Computed values

## Hf3SiO8 (Cmmm)
PBE0 results
theoretical band-gap energy: 5.2 eV

## TiWRuCu (P4mm)
PET-OMat-S (machine-learned potential) results
elastic stiffness coefficient c$_{44}$: 93.79 GPa
Hill-averaged Poisson ratio: 0.389

## paraelectric LiNbO3 (R-3c), at 9 GPa
LAK results
theoretical band-gap energy: 3.2 eV
observed: LiNbO3 (R3c) at ambient pressure: optical gap 3.78 eV (single crystal, indirect, non-reduced crystal, optical absorption)

## 10H-ZnS (P63mc)
PBE results
unit cell dimension a: 3.848 Å
c-axis length: 31.45 Å
mass density: 4.011 g/cc
average nearest-neighbour interatomic distance: 2.357 Å
shortest Zn–neighbor distance in the first coordination shell: 2.357 Å
largest Zn–ligand distance in the first coordination shell: 2.361 Å
observed: a = 3.824, c = 31.2 Å (wurtzite 10H); ZnS (hexagonal, P63mc): density 3980 kg/m³ (298 K)

## NbMoSe$_{4}$ (P$\bar{6}$m2)
PBEsol results
DOS near E$_{F}$ (about ±0.2 eV): 0.482 states/eV per atom

## ZrPtS$_{4}$, two-dimensional (2D) nanosheet, +2% uniaxial strain in its plane, at right angles to a shortest lattice vector, other dimensions held
PBE results
strain energy per atom: 1.910 meV/atom
σ$_{2D}$ (uniaxial, tensile positive): 0.930 N/m

## Ti$_{4}$MoAl$_{3}$ (Cm), -3% biaxial strain in the (100) plane, other dimensions held
PBEsol results
DOS near E$_{F}$ (about ±0.2 eV): 0.752 states/eV per atom
strain energy per atom: 30.94 meV/atom
average in-plane normal stress (+ tensile, − compressive): -10.64 GPa

## BaMg$_{4}$La (F$\bar{4}$3m)
PET-MAD-S 1.6 (machine-learned potential) results
lowest Γ-point phonon frequency excluding acoustic modes (imaginary reported as negative): 69.47 cm^-1

## NiCu$_{2}$AuSn$_{2}$ (I4mm)
PET-OMat-S (machine-learned potential) results
remark: without LO-TO splitting
highest phonon wavenumber at q = 0 (without LO–TO splitting): 217 cm^-1

## Ga$_{3}$PAs$_{2}$ (P3m1), -3% uniaxial strain along [1-100], other dimensions held
HSE06@PBE results
theoretical band-gap energy: 1.4 eV

## MnBr$_{2}$ (C2/m)
vdW-DF-C09 results
magnetic moment: 0.0 μB per atom

## CdHgS$_{2}$ (R3m), +1% uniaxial strain along [11-20]
r²SCAN+D4 results
strain energy per atom: 0.347 meV/atom
uniaxial stress σ (positive in tension): 0.437 GPa

## Ba$_{6}$SiGeO$_{10}$ (I$\bar{4}$2m), +1% biaxial strain in the (110) plane
MACE-MPA-0 (machine-learned potential) results
strain energy per atom: 1.286 meV/atom
average in-plane normal stress (+ tensile, − compressive): 1.141 GPa

## In2GaScN4 (P3m1)
B3LYP results
theoretical band-gap energy: 2.4 eV

## Zr$_{3}$ScN (Cmcm)
optB88-vdW results
DOS near E$_{F}$ (about ±0.2 eV): 0.661 states/eV per atom

## Na$_{3}$BiSe$_{4}$ (I$\bar{4}$3m)
LDA results
Voigt–Reuss–Hill shear modulus: 5.55 GPa
Young's modulus (Voigt–Reuss–Hill average): 15.45 GPa
elastic stiffness coefficient c$_{11}$: 33.73 GPa
elastic stiffness coefficient c$_{12}$: 18.69 GPa
elastic stiffness coefficient c$_{44}$: 4.52 GPa
Hill-averaged Poisson ratio: 0.391